Computed values

hexagonal SrPd5 (P6/mmm, #191) by PET-OMAD-S (machine-learned potential) => bulk modulus K 126 GPa